First-principles data

PoAlGaS4 [I-4]
functional: DD-RSH-CAM
calculated band gap: 2.84 eV

S1 W1 [P$\bar{6}$m2]
functional: r2SCAN
calculated band gap: 0.00 eV

Nb1 V2 W5 [I4/mmm]
functional: LDA
calculated band gap: 0.00 eV

Au1 Cu2 La3 [P4/mmm], lattice parameters set to La$_{3}$AuZn$_{2}$ values
functional: HSE12
calculated band gap: 0.00 eV